First-principles data

Task: estimate the r²SCAN result for K2MgSb in No. 63.
Answer: B0 15 GPa

Task: estimate the r²SCAN result for SrHg3Ti4O12 in No. 204.
Answer: electronic dielectric permittivity εel (r2SCAN meta-GGA) 7.27

Task: estimate the Boltzmann equation in the hybrid HSE06 result for MgMnO3 ilmenite (temperature: 300, grain: 20) (remark: without scattering by spins).
Answer: average lattice thermal conductivity at 300 K from the Boltzmann transport equation (HSE06) 20.85 W m⁻¹ K⁻¹, lowest principal lattice thermal conductivity (LTC) at 300 K from an HSE06 phonon BTE calculation 16.63 W m⁻¹ K⁻¹, max/min LTC anisotropy at 300 K (DFT-HSE06 + BTE) 1.38 and directionally averaged HSE06 κL at 300 K with 20 nm grains 7.1 W m⁻¹ K⁻¹

Q: What does r²SCAN give for Ni2(AsO4)Cl in No. 141?
A: The density is 4.55 g/cm³, the energy relative to competing phases is 88 meV/atom and the energy of cohesion is 4.29 eV per atom.

Task: estimate the r2SCAN+rVV10 result for Cs3Rb5(SH)4I4 in No. 75.
Answer: density 3.84 g/cm³, energy relative to competing phases 31 meV/atom and energy of cohesion 2.94 eV per atom

Q: What does r²SCAN give for ZrRhSn in No. 190?
A: The modulus of rigidity is 68 GPa and the elastic modulus is 177 GPa.

Task: estimate the r2SCAN's bands fitted to HSE06's (with spin-orbit coupling) result for NaAgSb2 in No. 19.
Answer: E_CBM − E_VBM of the bands used (HSE06+SOC) 0.31 eV

Task: estimate the r2SCAN, with independent particles result for DyTm3Hg4 in No. 229.
Answer: imaginary part of the film's refractive index at 193 nm 1.97, film n at 193 nm 1.34 and thickness needed to block 193 nm light to OD 3 56 nm